Computed values

* Al₃BP₂As₂ [Pmm2, no. 25]: r²SCAN formation energy -0.41 eV/atom
* In₃Ta [I4/mmm, no. 139]: optB86b-vdW formation energy 0.24 eV/atom
* Li2BaSrP2 [Imm2]: GGA-PBEsol formation energy -0.97 eV/atom
* BaLaHf2O6 [P4/mmm]: r²SCAN (remark: doubtful) formation energy -3.52 eV/atom
* Zn₂Si₂P₃As [C2, no. 5]: LDA formation energy -0.28 eV/atom
* V₄Ti₂CN₅ [P3m1, no. 156]: HSE formation energy -1.16 eV/atom
* NbMoPt6 [P-6m2]: GAM formation energy -0.34 eV/atom
* Ag₃SF [R3, no. 146]: r2SCAN+D3(BJ) (remark: doubtful: it includes the strain energy of another functional's geometry) formation energy -0.52 eV/atom
* Mo₂Si₃C₅ [R3m, no. 160]: rev-vdW-DF2 (remark: doubtful: it includes the strain energy of another functional's geometry) formation energy 0.07 eV/atom
* Pd2Al [C2/m]: N12 formation energy -0.69 eV/atom
* MoRb₂OBr₅ [I4mm, no. 107]: GGA-PBEsol formation energy -1.44 eV/atom
* CuZn2GaS4 [I-42m]: PET-OMAD-S (machine-learned potential) formation energy -0.72 eV/atom